iron(III) tellurate [P42/mnm] was studied in r²SCAN+U, where its density of states effective mass for electrons equals 4.5 m₀, its electron effective density of states (Nc) at 300 K equals 2.4e+20 cm^-3, its energy offset of the next same-spin conduction band equals 0.00 eV, its effective mass (holes) equals 2.0 m₀, its effective hole mass for density of states calculations equals 1.9 m₀ and its NV (300 K) equals 6.7e+19 cm^-3.
Within r²SCAN+rVV10, LaKCs2Br6 [P21/c] is found to have a density of states effective mass for electrons of 34 m₀, an electron effective density of states (Nc) at 300 K of 4.9e+21 cm^-3, an energy separation between the two lowest conduction bands of 0.00 eV, an effective mass (holes) of 19 m₀, an effective hole mass for density of states calculations of 14 m₀ and a NV (300 K) of 1.3e+21 cm^-3.
MnCo3Li4O8 [P-1] was studied in r²SCAN+U, where its density of states effective mass for electrons equals 3.1 m₀, its electron effective density of states (Nc) at 300 K equals 1.3e+20 cm^-3, its energy offset of the next same-spin conduction band equals 0.15 eV, its effective mass (holes) equals 2.9 m₀, its effective hole mass for density of states calculations equals 5.3 m₀ and its NV (300 K) equals 3.1e+20 cm^-3.
SiOF2 [Pbcm] was studied in r²SCAN+rVV10, where its density of states effective mass for electrons equals 0.57 m₀, its electron effective density of states (Nc) at 300 K equals 1.1e+19 cm^-3, its energy separation between the two lowest conduction bands equals 2.53 eV, its effective mass (holes) equals 2.5 m₀, its effective hole mass for density of states calculations equals 6.3 m₀ and its NV (300 K) equals 3.9e+20 cm^-3.
Within r²SCAN+rVV10, C30H20Cd3N14S12 [P-1] is found to have a density of states effective mass for electrons of 15 m₀, an electron effective density of states (Nc) at 300 K of 1.5e+21 cm^-3, an energy separation between the two lowest conduction bands of 0.01 eV, an effective mass (holes) of 11 m₀, an effective hole mass for density of states calculations of 5.9 m₀ and a NV (300 K) of 3.6e+20 cm^-3.
NiLi2P2S6 [P312] was studied in r²SCAN, where its density of states effective mass for electrons equals 20 m₀, its electron effective density of states (Nc) at 300 K equals 2.2e+21 cm^-3, its energy offset of the next same-spin conduction band equals 0.14 eV, its effective mass (holes) equals 1.3 m₀, its effective hole mass for density of states calculations equals 2.8 m₀ and its NV (300 K) equals 1.2e+20 cm^-3.
C12H12N2O2S [P-1] was studied in r²SCAN+rVV10, where its density of states effective mass for electrons equals 4.1 m₀, its electron effective density of states (Nc) at 300 K equals 2.1e+20 cm^-3, its energy separation between the two lowest conduction bands equals 0.37 eV, its effective mass (holes) equals 6.5 m₀, its effective hole mass for density of states calculations equals 5.4 m₀ and its NV (300 K) equals 3.2e+20 cm^-3.
wurtzite-stannite HgCu2SiS4 was studied in r²SCAN, where its density of states effective mass for electrons equals 0.22 m₀, its electron effective density of states (Nc) at 300 K equals 2.6e+18 cm^-3, its energy separation between the two lowest conduction bands equals 0.49 eV, its effective mass (holes) equals 1.1 m₀, its effective hole mass for density of states calculations equals 1.5 m₀ and its NV (300 K) equals 4.5e+19 cm^-3.
MnFr2F5 [P4/mmm] was studied in r²SCAN+U, where its density of states effective mass for electrons equals 8.5 m₀, its electron effective density of states (Nc) at 300 K equals 6.2e+20 cm^-3, its energy offset of the next same-spin conduction band equals 1.92 eV, its effective mass (holes) equals 3.1 m₀, its effective hole mass for density of states calculations equals 8.1 m₀ and its NV (300 K) equals 5.8e+20 cm^-3.
Within r²SCAN, TlCs5F6 [C2/m] is found to have a density of states effective mass for electrons of 3.5 m₀, an electron effective density of states (Nc) at 300 K of 1.6e+20 cm^-3, an energy separation between the two lowest conduction bands of 0.18 eV, an effective mass (holes) of 8.8 m₀, an effective hole mass for density of states calculations of 13 m₀ and a NV (300 K) of 1.2e+21 cm^-3.
LiNaTeS3 [P21/m] was studied in r²SCAN, where its density of states effective mass for electrons equals 0.46 m₀, its electron effective density of states (Nc) at 300 K equals 7.9e+18 cm^-3, its energy separation between the two lowest conduction bands equals 0.41 eV, its effective mass (holes) equals 1.2 m₀, its effective hole mass for density of states calculations equals 4.0 m₀ and its NV (300 K) equals 2e+20 cm^-3.
PaBaKO4 [I4mm] was studied in r²SCAN, where its density of states effective mass for electrons equals 32 m₀, its electron effective density of states (Nc) at 300 K equals 4.6e+21 cm^-3, its energy separation between the two lowest conduction bands equals 0.25 eV, its effective mass (holes) equals 6.1 m₀, its effective hole mass for density of states calculations equals 7.6 m₀ and its NV (300 K) equals 5.2e+20 cm^-3.
Within r²SCAN, SrGe6N8 [Imm2] is found to have a density of states effective mass for electrons of 1.7 m₀, an electron effective density of states (Nc) at 300 K of 5.5e+19 cm^-3, an energy separation between the two lowest conduction bands of 0.34 eV, an effective mass (holes) of 1.7 m₀, an effective hole mass for density of states calculations of 4.0 m₀ and a NV (300 K) of 2e+20 cm^-3.
gallium orthovanadate [Cmcm] was studied in r²SCAN, where its density of states effective mass for electrons equals 9.7 m₀, its electron effective density of states (Nc) at 300 K equals 7.5e+20 cm^-3, its energy separation between the two lowest conduction bands equals 0.00 eV, its effective mass (holes) equals 1.9 m₀, its effective hole mass for density of states calculations equals 2.0 m₀ and its NV (300 K) equals 7.1e+19 cm^-3.
Within r²SCAN+rVV10, C3H6ClN3 [P21/c] is found to have a density of states effective mass for electrons of 9.3 m₀, an electron effective density of states (Nc) at 300 K of 7.1e+20 cm^-3, an energy separation between the two lowest conduction bands of 0.00 eV, an effective mass (holes) of 6.7 m₀, an effective hole mass for density of states calculations of 10 m₀ and a NV (300 K) of 8.1e+20 cm^-3.
VU2K2Se6 [C2/m] was studied in r²SCAN+rVV10, where its density of states effective mass for electrons equals 2.0 m₀, its electron effective density of states (Nc) at 300 K equals 7e+19 cm^-3, its energy offset of the next same-spin conduction band equals 0.11 eV, its energy separation to the opposite-spin conduction band minimum equals 1.11 eV, its effective mass (holes) equals 2.0 m₀ and its effective hole mass for density of states calculations equals 3.4 m₀.
Mo2ZnBaO8 [P-3m1] was studied in r²SCAN, where its density of states effective mass for electrons equals 14 m₀, its electron effective density of states (Nc) at 300 K equals 1.3e+21 cm^-3, its energy separation between the two lowest conduction bands equals 0.00 eV, its effective mass (holes) equals 2.8 m₀, its effective hole mass for density of states calculations equals 8.3 m₀ and its NV (300 K) equals 6e+20 cm^-3.
Fr2NbF6 [C2/m] was studied in r²SCAN, where its density of states effective mass for electrons equals 21 m₀, its electron effective density of states (Nc) at 300 K equals 2.5e+21 cm^-3, its energy offset of the next same-spin conduction band equals 0.00 eV, its energy separation to the opposite-spin conduction band minimum equals 0.44 eV, its effective mass (holes) equals 49 m₀ and its effective hole mass for density of states calculations equals 18 m₀.
MnCu3Li3O8 [R-3m] was studied in r²SCAN, where its density of states effective mass for electrons equals 4.0 m₀, its electron effective density of states (Nc) at 300 K equals 2e+20 cm^-3, its energy offset of the next same-spin conduction band equals 0.12 eV, its effective mass (holes) equals 3.4 m₀, its effective hole mass for density of states calculations equals 7.7 m₀ and its NV (300 K) equals 5.4e+20 cm^-3.
Within r²SCAN+U, CoBa3Sb2O9 [P-3m1] is found to have a density of states effective mass for electrons of 0.25 m₀, an electron effective density of states (Nc) at 300 K of 3.1e+18 cm^-3, an energy offset of the next same-spin conduction band of 2.34 eV, an effective mass (holes) of 8.0 m₀, an effective hole mass for density of states calculations of 9.1 m₀ and a NV (300 K) of 6.9e+20 cm^-3.
YTbNa2Se4 [P2/m] was studied in r²SCAN+rVV10, where its density of states effective mass for electrons equals 1.3 m₀, its electron effective density of states (Nc) at 300 K equals 3.6e+19 cm^-3, its energy separation between the two lowest conduction bands equals 0.00 eV, its effective mass (holes) equals 0.78 m₀, its effective hole mass for density of states calculations equals 1.5 m₀ and its NV (300 K) equals 4.7e+19 cm^-3.
Within r²SCAN, Pd2Pr2O5 [P42/m] is found to have a density of states effective mass for electrons of 1.4 m₀, an electron effective density of states (Nc) at 300 K of 4.1e+19 cm^-3, an energy separation between the two lowest conduction bands of 1.03 eV, an effective mass (holes) of 5.4 m₀, an effective hole mass for density of states calculations of 9.1 m₀ and a NV (300 K) of 6.8e+20 cm^-3.
SnBiCsTe3 [P21/m] was studied in r²SCAN+rVV10, where its density of states effective mass for electrons equals 0.82 m₀, its electron effective density of states (Nc) at 300 K equals 1.9e+19 cm^-3, its energy separation between the two lowest conduction bands equals 0.30 eV, its effective mass (holes) equals 0.75 m₀, its effective hole mass for density of states calculations equals 2.0 m₀ and its NV (300 K) equals 7.1e+19 cm^-3.
Ru2PbO6 [P-31m] was studied in r²SCAN, where its density of states effective mass for electrons equals 4.0 m₀, its electron effective density of states (Nc) at 300 K equals 2e+20 cm^-3, its energy offset of the next same-spin conduction band equals 0.09 eV, its effective mass (holes) equals 0.72 m₀, its effective hole mass for density of states calculations equals 0.70 m₀ and its NV (300 K) equals 1.5e+19 cm^-3.